First-principles data

DFT-r2SCAN run on orthorhombic MnCoP (space group Pnma) finished: ΔH_f = -0.64 eV/atom
DFT-HSE06 run on Zn2PCl (space group P-3m1) finished: ΔH_f = -0.58 eV/atom
DFT-r2SCAN run on orthorhombic Y2BeS4 (space group Pnma) finished: ΔH_f = -2.03 eV/atom
r2SCAN+rVV10 run on zinc-blende InSb (space group F-43m) finished: ΔH_f = -0.20 eV/atom [experimental value: formation enthalpy -30.5 kJ/mol (zincblende, 300 K)]
DFT-PBEsol run on trigonal Cd4Ti8N7 (space group P-3m1) finished: ΔH_f = -1.46 eV/atom
DFT-r2SCAN run on hexagonal MnAuS2 (space group P63/mmc) finished: ΔH_f = -0.61 eV/atom
DFT-r2SCAN run on tetragonal AlZr2SiTe2 (space group P-4m2) finished: ΔH_f = -0.80 eV/atom
DFT-r2SCAN run on monoclinic LaNiO3 (space group P21/m) finished: ΔH_f = -2.29 eV/atom
DFT-r2SCAN run on skutterudite Ge3Ir2S3 finished: ΔH_f = -0.59 eV/atom
r2SCAN+rVV10 run on hexagonal Ba5(BO3)3Br (space group P63) finished: ΔH_f = -2.97 eV/atom
DFT-r2SCAN run on CsTa14W2Si16N40 (space group C2) finished: ΔH_f = -1.23 eV/atom
DFT-r2SCAN run on Sr2Sc7Hf2In3C2O2N (space group P4mm) finished: ΔH_f = -1.34 eV/atom